Task: estimate the r2SCAN+D3(BJ) result for HfTa2Pt2S10 (C2/m).
Answer: shortest distance from Pt to its first shell of neighbours 2.372 Å and longest distance from Pt to its first shell of neighbours 2.412 Å